[r²SCAN ΔSCF on r²SCAN+rVV10 geometries] hydroxylated wurtzite ZnO(0001), with 5.6 bridging OH per nm², surface Zn atom (bonded to 5 O; 1.0 Å below the adsorbate-free surface's top heavy atom; one of 2 alike) beside the adsorbed product of the step OH* + aniline → NHPh* + H2O, coverage 0.92 per nm² (remark: the slab has an unscreened polarization field; the slab's own field lowers the top's lines by roughly 0.2 eV against the substrate's; its calibration, in a metal, may not carry over; the product may have lower forms): core-level Zn 2p3/2 binding energy (from the vacuum level of the adsorbate-free surface, calibrated to one measured line) = 1024.17 eV
[r²SCAN ΔSCF on r²SCAN+rVV10 geometries] OH-terminated amorphous InGaZnO₄ (6.9 OH nm⁻²), surface Zn atom (bonded to 3 O, and to F of the adsorbate; 1.4 Å below the adsorbate-free surface's top heavy atom) beside reacted NF3 (split into FNO (with O from the slab, with no bond to the surface), F (on Ga and Zn) and F (on Ga)), adsorbed at an areal density of 0.86/nm² (remark: its lab check passed, but had no case like this; one small patch, and a learned potential made the glass; the surface is metastable, as it has a lower form; its calibration, in a metal, may not carry over; other products may be lower): core-level Zn 2p3/2 binding energy (from the vacuum level of the adsorbate-free surface, calibrated to one measured line) = 1026.61 eV